First-principles data

[LAK] ordered MgSe₀.₅S₀.₅ [Fmm2]: MgSe–MgS mixing energy (I4̄3m endmembers as reference) = 2.482 meV/atom